According to HSE06 on r²SCAN+rVV10 geometries, AlN (wurtzite, V_Al + O_N pair at the 180° DW, wall plane (10-10)) (IDB* zigzag boundary, defect charge q = -2, at (0.333, 0.667, 0) and (0.333, 0.667, -0.5) in units of the non-polar parent's lattice vectors, sheet density of one defect per 93 Å², wall translated with a flat profile) (remark: not checked against measurements) has a DW migration barrier, defect-free, same wall area of 3.071 eV.

According to scalar-relativistic r²SCAN, a neutral Ge atom interacting with a neutral Lu atom in vacuum (lowest-energy electronic solution found, interaction potential in units of the bare nucleus–nucleus Coulomb energy) (remark: not checked against measurements) has a V(r)/[Z₁Z₂e²/(4πε₀r)] at a separation of 1.4 Å of 0.00121, a V(r)/[Z₁Z₂e²/(4πε₀r)] at a separation of 1.5 Å of 0.000825, a V(r)/[Z₁Z₂e²/(4πε₀r)] at a separation of 1.6 Å of 0.000548, a V(r)/[Z₁Z₂e²/(4πε₀r)] at a separation of 1.8 Å of 0.000201, a V(r)/[Z₁Z₂e²/(4πε₀r)] at a separation of 2 Å of 1.93e-05 and a V(r)/[Z₁Z₂e²/(4πε₀r)] at a separation of 2.2 Å of -0.000102.

At the PBE0-D3(BJ)/SMD//B3LYP-D4 level, the aqueous cleavage of the Si-O bond of Si(OH)-O at a corner of the cage Si4O6, whose other corners bear H (a cluster model of SiO2) by HF (plus 3 explicit H2O, etchant conc. 1 M, proceeding associatively) (remark: this method missed its lab check) shows a ΔG<sub>RC</sub> relative to isolated reactants (T = 25 °C) of 18.6 kJ/mol, a free energy of the Si–F bond-forming transition state TS1 relative to the isolated reactants at 25 °C of 44.6 kJ/mol, a free energy of the adduct intermediate relative to the isolated reactants at 25 °C of 26.6 kJ/mol and a product-complex free energy at 25 °C, referenced to the free reactants of -64.7 kJ/mol.

At the HSE06 on r²SCAN+rVV10 geometries level, a free-standing (001) film of 8 cation layers cut from polar orthorhombic (Pca21) HfO2 (polar axis c, with 1 × (F⁻ added on the positive face and O replaced by F on the negative face) per 26 Å² cell) (remark: not checked against measurements; the k-mesh can miss a band edge) shows an EA (bulk band edge, positive polar face) of 1.45 eV and an EA (bulk band edge, negative polar face) of 2.13 eV.

At the r²SCAN+rVV10//rev-vdW-DF2 level, SiCl2CH3* → SiClCH3* + Cl* on Ni/Si-terminated NiSi(111) (remark: not checked against measurements) shows a ΔE of reaction with adsorbates at infinite separation of -0.61 eV.

At the ωB97M-V//r²SCAN+rVV10 level, the reaction WF6 → WF5* + F* on amorphous Al<sub>2</sub>O<sub>3</sub> with 7.2 OH/nm² (surface cell area 1.11 nm²) (remark: r2SCAN+rVV10 missed its lab check on barriers; a higher saddle may lie on the way; includes a surface proton's move; one patch of a glass that a learned potential made; other bonds change too; the saddle may be that of another motion; the slab has a lower form) shows an activation barrier relative to the adsorbed state of 0.47 eV.

According to ωB97M-V//ωB97X-D3(BJ), the gas-phase dissociative ionization e⁻ + dmamp → (CH3)2NCH2C(CH3)2⁺ (rearranged) + O + 2 e⁻ (parent molecule: 1-dimethylamino-2-methyl-2-propoxyl radical) (remark: not checked against measurements) has a thermodynamic threshold energy at 0 K of 9.37 eV.

At the r²SCAN+rVV10 level, SrTiO<sub>3</sub> crystallized in a perovskite lattice (fully strained (001)-oriented film on SrVO<sub>3</sub>, I4cm symmetry, pseudocubic axes a ≤ b) (remark: not checked against measurements; omits the quantum motion that keeps real SrTiO3 non-polar) shows an average polar shift of Ti in the a direction of 0.000 Å, a mean Ti polar displacement ⟨u<sub>b</sub>⟩ of 0.000 Å and an avg. Ti polar shift ∥ c of 0.110 Å.

According to optB88-vdW//rev-vdW-DF2, Ru(Me-amd)2 adsorbed on Ru(10-15) (Me-amd: N,N'-dimethylacetamidinate) (remark: the same calculation in rev-vdW-DF2 missed its lab check) has an E<sub>f</sub> (vs. Ru(s), CH<sub>4</sub>(g), NH<sub>3</sub>(g), H<sub>2</sub>(g)) of 4.61 eV.

At the B2GP-PLYP-D3(BJ)//ωB97X-D3(BJ) level, NH<sub>2</sub>⁻ formation from gaseous SnCl(NH<sub>2</sub>)<sub>2</sub> by electron-induced ion-pair dissociation, leaving SnCl(NH<sub>2</sub>)⁺ (remark: not checked against measurements) shows a thermodynamic threshold energy at 0 K of 9.47 eV.

At the DD-PBE0 level, the O-site N dopant in a-InGaZnO<sub>4</sub> (O site, host d(O–Zn) = 1.92, 1.95, 2.22 Å and d(O–In) = 2.09 Å, E<sub>F</sub> = E<sub>CBM</sub>, μ = ½E(N<sub>2</sub>) and ½E(O<sub>2</sub>)) (remark: a learned potential made the glass; not checked against measurements, and a related check on crystals missed; one site in one model) shows a ΔE<sub>f</sub> (charge +1) of 6.11 eV and a ΔE<sub>f</sub> (charge -1) of 3.78 eV.

According to ωB97M-V//r²SCAN+rVV10 with a CCSD(T) cluster correction, the reaction GeH4(g) + Cl* → H* + GeH3Cl(g) (exchange with a surface group; the two bonds swap partners) at a surface Ge atom on Cl-passivated Ge(110) (1.36 nm² supercell) (remark: not checked against measurements; includes the strain of a crowded layer) has an E<sub>a</sub> from the adsorbed state of 2.13 eV, a transition-state energy relative to the separated reactants of 1.91 eV and an E<sub>b</sub>,rev referenced to the adsorbed products of 1.22 eV.